We ran GGA-PBE on Fe₂LiO₄Sc in No. 123 and found that its lattice constant a is 3.759 Å, its lattice parameter c is 5.793 Å, its mass density is 4.616 g/cc and its average nearest-neighbor distance is 2.004 Å.
We ran PET-OMAD-S (machine-learned potential) on GeO₈SiSn₂ in No. 47 ((001)-plane biaxial strain: +1%) and found that its average volume per atom is 10.7 Å³ per atom.
When K₃NbO₈ in No. 121 is calculated with r²SCAN, the ΔEf is -1.54 eV atom⁻¹.
We ran GGA-PBE on CoNiPt₂Si₄ in No. 6 ((001)-plane biaxial strain: +4.5%) and found that its lattice constant a is 5.560 Å, its unit cell dimension b is 3.635 Å, its lattice parameter c is 5.654 Å, its mass density is 9.010 g/cc, its average nearest-neighbor distance is 2.353 Å and its shortest bond length from Pt to its first coordination sphere is 2.450 Å.
When Hg₂Te₃Zn in No. 5 ((001)-plane biaxial strain: +2%) is calculated with RPBE+D3, the calculated electronic band gap is 0.74 eV.
When Ag₄BrCl₃ in No. 123 is calculated with SevenNet-0 (machine-learned potential), the average volume per atom is 21.0 Å³ per atom.
When HfOs₄V in No. 194 is calculated with GGA-PBE, the net magnetic moment μ is 0.00 μB/atom.
When Ga₂InP₃ in No. 119 is calculated with r²SCAN, the calculated electronic band gap is 1.61 eV.
We ran GGA-PBE on Cs₂Se in No. 194 (at 0.5 GPa) and found that its CBM effective mass is 0.27 m_e.
When a two-dimensional crystal of As₂Se₃ (+1.2% uniaxial strain along the shortest lattice vector) is calculated with WC, the electron affinity (EA) is 4.55 eV.
When RbCuTiN2 in P-4m2 (-3% uniaxial strain along [100]) is calculated with GGA-PBEsol (remark: doubtful), the CBM effective mass is 0.43 m_e.
When cubic BaSnO3 in Pm-3m is calculated with GGA-PBEsol, the lattice constant a is 4.123 Å, the mass density is 7.202 g/cc and the average nearest-neighbor distance is 2.232 Å. In the lab, BaSnO3 (Pm-3m) shows a = 4.117 Å (cubic) and a density of 7.24 g/cm³.
We ran PET-OMat-S (machine-learned potential) on NiW₂ in No. 225 (remark: doubtful: the cell is unstable against strain in DFT) and found that its second-order elastic constant C11 is 258.4 GPa, its second-order elastic constant C12 is 217.5 GPa and its second-order elastic constant C44 is -31.61 GPa.
We ran r²SCAN on F₈Na₅Ni in No. 12 and found that its net magnetic moment μ is 0.21 μB/atom.
We ran r²SCAN on InO₆Pb₂Ta in No. 87 and found that its mass density is 9.767 g/cc, its average nearest-neighbor distance is 2.136 Å, its lattice constant a is 5.747 Å, its lattice parameter c is 8.301 Å and its mean Pb-site bond distance (CN = 8) is 2.752 Å.
When a two-dimensional crystal of Hf₄S₃SeTe₄ (-1% in-plane biaxial strain) is calculated with GGA-PBEsol, the DOS within ~0.2 eV of EF is 0.226 states/eV per atom, the elastic strain energy is 2.369 meV atom⁻¹ and the mean normal membrane stress (tension positive) is -0.655 N/m.